First-principles data

compound, symmetry, system, theory, remark, volume [Å³/atom]
NiCu2, Fm-3m, -, PET-OMat-S (machine-learned potential), -, 13.6
Zn6WO8, Fm-3m, at 8 GPa, r2SCAN+rVV10, -, 10.2
Mg2PbGeO4, Cm, -, LDA, doubtful: the cell isn't fully relaxed, 12.3
TaVS5, Pm, at 3 GPa, PBEsol, -, 18.9
MnFeCo2Pt2Ni2, P4/mmm, +2.4% biaxial strain in the (001) plane, PET-OMat-S (machine-learned potential), -, 12.6
magnesium germanium nitride, P3m1, +0.8% uniaxial strain along [0001], PW91, -, 12.7
PdAuAg6, P4/mmm, -1.6% biaxial strain in the (001) plane, PBEsol, -, 16.3
Ba2FeI6, Fm-3m, -, MACE-MPA-0 (machine-learned potential), -, 38.7